DFT (LDA) gives CaHgAsCl (space group R-3m) a K_0 of 61 GPa.
DFT-PBEsol gives In2AlGaS4 (space group C2) a K_0 of 23 GPa.
DFT-PBEsol predicts that Ba3SrMg4 (space group Im-3m) has a K_0 of 19 GPa.
DFT-PBEsol gives K4CdBi2 (space group R-3m) a K_0 of 12 GPa.
MACE-MPA-0 (machine-learned potential) gives AgCuVSO3 (space group P1) a K_0 of 30 GPa.
MACE-MPA-0 (machine-learned potential) predicts that YRu (space group P63/mmc, #194) has a K_0 of 86 GPa.
DFT-PBEsol predicts that Ca4Cu4As2BiSb (space group Imm2, #44) has a K_0 of 61 GPa.
DFT-PBEsol gives Ti6NiAs2 (space group P-62m, #189) a K_0 of 152 GPa.
N12 predicts that BaSr2As2 (space group P-3m1, #164) has a K_0 of 30 GPa.
DFT-PBEsol gives Fe2GaC (space group C2/m, #12) (remark: not the ground state; doubtful: it relaxed to a cell whose proportions differ from the given one's by over 8%) a K_0 of 200 GPa.
DFT-PBEsol gives NbCd2Ag (space group P4/mmm, #123) a K_0 of 119 GPa.
PET-OMat-S (machine-learned potential) gives TiZn2Ga (space group P4/mmm, #123) a K_0 of 96 GPa.
DFT-PBEsol gives Ga6PSb5 (space group P3m1) a K_0 of 55 GPa.
MACE-MPA-0 (machine-learned potential) predicts that LaBiAl2O6 (space group R3, #146) has a K_0 of 154 GPa.
EAM (force field) predicts that CoAuNi (space group I4mm) has a K_0 of 151 GPa.
SevenNet-l3i5 (machine-learned potential) predicts that TaNbMo2 (space group P4/mmm) has a K_0 of 226 GPa.
DFT-PBEsol gives Li5Cu3 (space group P4/mmm, #123) a K_0 of 37 GPa.
DFT (r2SCAN) predicts that CdSiPAs (space group I212121) has a K_0 of 76 GPa.
DFT-PBEsol gives Na2LiTaSSe3 (space group Cm, #8) a K_0 of 9 GPa.
DFT (r2SCAN) predicts that CoPdSi (space group F-43m) has a K_0 of 192 GPa.
PET-MAD-S 1.6 (machine-learned potential) gives MoRu7 (space group Fmm2, #42) a K_0 of 249 GPa.
PET-OMAD-S (machine-learned potential) predicts that SrPd2SiP (space group I4mm) has a K_0 of 109 GPa.
DFT-PBEsol predicts that BaSrGa2Ge2 (space group P4mm, #99) has a K_0 of 35 GPa.
PET-OMat-S (machine-learned potential) gives BaSrBeAs2 (space group Cmc21, #36) a K_0 of 37 GPa.